When monoclinic Al2Ga2Se3Te3 [P2/m] is calculated with r2SCAN+D3(BJ), the cell volume per atom is 25 Å^3/atom.

When monoclinic As3GaIn4Sb2 [Cm] (+1% biaxial strain in the (100) plane, other dimensions held) is calculated with GGA-PBEsol, the E_strain is 1.740 meV/atom and the mean biaxial stress (tension positive) is 1.200 GPa.

We ran HSE on tetragonal AgAl2CuS4 [I-42m] (+1.5% biaxial strain in the (001) plane) and found that its effective mass of electrons is 0.25 m0.

We ran r²SCAN on monoclinic Cu2La3Sn4 [C2/m] (+1% biaxial strain in the (100) plane) and found that its maximum distance from La to its first-shell neighbors is 3.613 angstrom and its out-of-plane strain normal to (100) is -0.788 %.